Calculated properties

Sn-doped anatase TiO2 (2 Sn replacing Ti per 8 f.u.), one quasi-random cell, stress-free, space group C2/m, the ideal anatase cell's axes a ≤ b, single domain at 0 K and fixed strain by r2SCAN+rVV10 with PBEsol's Born charges and ε∞ (remark: this method missed its lab check) → permittivity between fields of ±1 MV/cm (along a) 52.8, polarization induced by 1 MV/cm (along a) 4.58 μC/cm², energy density stored at 1 MV/cm (along a) 2.25 J/cm³
reaction Ti(N(CH3)2)2Cl2(g) + 3 SiH2I2(g) → TiSi2(s) + 2 CH3NCH2(g) + SiCl2(g) + 4 H2(g) + 6 I(g) by rev-vdW-DF2 (remark: this method missed its lab check, putting depositions too far uphill) → electronic reaction energy 14.66 eV, reaction free energy with each gas at 1 bar (200 °C) 9.41 eV, reaction free energy with each gas at 1 bar (300 °C) 8.41 eV, reaction free energy with each gas at 1 bar (400 °C) 7.41 eV
germanium-I, substitutional selenium impurity (Se_Ge), neutral, 1e20 defects/cm³ by PBEsol (partly with r2SCAN force constants) + T-matrix and Boltzmann transport (remark: the same calculation in r2SCAN missed its lab check; rough, as its electronic state depends on the k-points; the host's gap nearly or wholly closes in this functional; the force constants are rough) → mean phonon-defect scattering rate (0.5 THz) 0.10 ns⁻¹, mean phonon-defect scattering rate (1 THz) 2.2 ns⁻¹, mean phonon-defect scattering rate (1.5 THz) 27 ns⁻¹, mean phonon-defect scattering rate (2 THz) 49 ns⁻¹, mean phonon-defect scattering rate (3 THz) 35 ns⁻¹, mean phonon-defect scattering rate (4 THz) 32 ns⁻¹
gas-phase bond fission of ZrCl2(NH2)2 yielding ZrCl(NH2)2 + Cl by r2SCAN-D4//ωB97X-D3(BJ) (remark: not checked against measurements) → bond dissociation energy at 0 K 5.09 eV
formation of Ir* and F* from IrF* on the Ir(111) surface with I preadsorbed at an areal density of 2.9 nm⁻², 1.03 nm² cell by r2SCAN+rVV10//rev-vdW-DF2 (remark: the same calculation in rev-vdW-DF2 missed its lab check on clean surfaces' barriers) → activation barrier from the adsorbed reactant 1.36 eV, reverse activation barrier from the separately adsorbed products 0.42 eV, energy of the transition state less that on the clean surface, both relative to the gas 0.00 eV
otherwise clean Si(001)-2×1, reaction Ge2H5* → GeH2* + GeH3* (decomposition of an adsorbed fragment; the group's GeH3 moves to a surface Si atom that is bonded to its site, and its Ge atom bonds to a surface Si atom that is bonded to its site) at neighbouring atoms of two dimers in one row (Si-Ge2H5 and Si-H), 2.36 nm² cell by r2SCAN+rVV10 (remark: a state with two lone dangling bonds may have a lower, spin-polarized form) → length of the new Ge-Si bond in the product (shorter of two) 2.39 Å, length of the new Ge-Si bond in the product (longer of two) 2.40 Å
bare a-InGaZnO4 surface, surface Zn atom (bonded to 4 O; 1.7 Å below the adsorbate-free surface's top heavy atom) beside reacted ZnEt2 (split into C2H5Zn (on O) and C2H5 (on In)), coverage 0.86 per nm² by PBEsol ΔSCF on r2SCAN+rVV10 geometries (remark: its lab check passed, but had no case like this; one small patch, and a learned potential made the glass; other products may be lower) → core-level Zn 2p3/2 binding-energy shift (relative to the substrate's own line) 0.40 eV
rutile GeO2 [P42/mnm], vacancy of O next to a vacancy of O, charge +2 by r²SCAN (remark: the vacancy's electrons may be shared out unevenly) → Bader charge of Ge (mean over 2 atoms 1.4 Å from the defect's centre) 1.90 e, Bader charge of O (mean over 4 atoms 2.4 Å from the defect's centre) -1.27 e, Bader charge of Ge (mean over 2 atoms 3.3 Å from the defect's centre) 2.50 e, Bader charge of O (mean over 8 atoms 3.6 Å from the defect's centre) -1.27 e, Bader charge of O (mean over 2 atoms 5.1 Å from the defect's centre) -1.31 e
reaction AlH2(Cp)* → AlH2* + (Cp)* on Al/Co-terminated CoAl(110) by optB88-vdW//rev-vdW-DF2 (remark: this method puts whole depositions too far uphill) → reaction energy (each species adsorbed separately) 0.24 eV
H/GaN(000-1), reaction Mg(C5H5)2(g) + H* → MgC5H5* + C5H6(g) (exchange with a surface group; the molecule's C atom bonds to the surface group's H atom, and the rest of the molecule stays on the surface) at a surface N atom, H on three top atoms in four, 1.05 nm² cell by ωB97M-V//r2SCAN+rVV10 (remark: not checked against measurements; a lower path may exist) → activation barrier (from an intermediate) 1.64 eV, transition-state energy (relative to the separated reactants) 0.49 eV, reverse barrier (from an intermediate) 0.59 eV
amorphous InGaO_x (In/Ga = 2/1), O atom (neighbours In at 2.12 Å (which has 5 O), In at 2.20 Å (6 O), In at 2.31 Å (6 O), In at 2.33 Å (5 O)), defect-free, quenched sample 1 by LAK ΔSCF on r2SCAN geometries (remark: not checked against measurements; a learned potential made the glass) → core-level O 1s binding-energy shift (relative to its element's mean in the defect-free film) -0.16 eV
amorphous HfO2 with 6.7 OH per nm², reaction [C5H7O2]* + Hf(NEtMe)4 → NEtMe* + [C5H7O2]Hf(NEtMe)3* (Hf(NEtMe)4 = tetrakis(ethylmethylamido)hafnium) at a full inhibitor layer of acetylacetone (enol) (bound by Hacac + OH* → C5H7O2* + H2O; 3.3 per nm²), less one molecule per cell,, 1.19 nm² cell, gas at 10 Pa by transition-state theory on HSE06-D3(BJ)//r2SCAN+rVV10 (remark: not checked against measurements; crowded by its periodic images; from a constrained structure, not a true saddle; one patch of a glass that a learned potential made; with estimated vibrations) → log10 of the rate constant of the reaction from the adsorbed state in s⁻¹ (250 °C) -15.7
tetragonal (P42/nmc) HfO2 with Ca on 3.12% of the cation sites and compensating vacancies on 1.56% of the O sites, clamped to the polar phase's (111) plane at -3% biaxial strain, in its own lowest orientation, one quasi-random Hf31CaO63 cell by r²SCAN (remark: the same calculation in r2SCAN+rVV10 missed its lab check; the tetragonal cell is distorted, and is tetragonal only on average) → energy relative to the polar Pca21 film -29.3 meV per formula unit
bond scission of adsorbed CH3C(C)CHC(CH3)CHO that gives CH3C(C)CHC(CH3)CO* and H* on ruthenium (0001) by harmonic transition-state theory on r2SCAN+rVV10//rev-vdW-DF2 (remark: the same calculation in rev-vdW-DF2 missed its lab check on barriers) → log10 of the forward rate constant in s⁻¹ (200 °C) 13.0, log10 of the forward rate constant in s⁻¹ (300 °C) 13.0, log10 of the forward rate constant in s⁻¹ (400 °C) 13.0, log10 of the backward rate constant in s⁻¹ (300 °C, per site at unit coverages) 5.5
amorphous indium gallium zinc oxide with an atomic ratio of In:Ga:Zn = 4:1:1, O atom (neighbours Ga at 1.83 Å (which has 5 O), In at 2.09 Å (6 O), In at 2.18 Å (5 O)), defect-free, quenched sample 3, 1 eV broadening, energy scale calibrated to ZnO's measured peak by r2SCAN with half a core hole (remark: such values missed their lab check; a learned potential made the glass) → onset of the O K-edge absorption (where the cross-section reaches 0.25 Mb) 531.95 eV, centroid of the O K-edge absorption (over 528 to 548 eV) 538.81 eV, peak energy of the O K-edge absorption (1st of 2 peaks) 534.1 eV, peak energy of the O K-edge absorption (2nd of 2 peaks) 538.2 eV
substitutional N at the O site in a-InGaZnO with In:Ga:Zn = 1:1:4, at an O site originally bonded to Zn at 1.99 Å, Zn at 2.03 Å, Zn at 2.04 Å, Zn at 2.09 Å by HSE06 (relaxed in HSE06) (remark: a learned potential made the glass; not checked against measurements, and a related check on crystals missed; the RPA puts such levels lower in energy; one site in one model) → transition level below conduction band (+1/-1) 1.02 eV